Calculated properties

Crystal & Space group & System & Functional & Remark & Result \\
\hline
BaRhSbO6 & P312 & Pd substituting for Rh, 1 in 6 & Hartree-Fock & doubtful: the cells may be in different spin or electronic states, so their differences needn't come from the stated change & maximum local spin moment 1.561 μ_B \\
Al2 As1 P1 (110) & I-42d & 9.8 Å thick & DFT-LDA & - & electron affinity χ 4.82 eV \\
K6 O2 Se1 (11-20) & P-31m & 13.8 Å thick & HISS+SOC & - & theoretical band gap 2.24 eV \\
Cd1 O4 U1 (010) & Cmmm & 10.6 Å thick & HSEsol & - & electron affinity χ 4.01 eV \\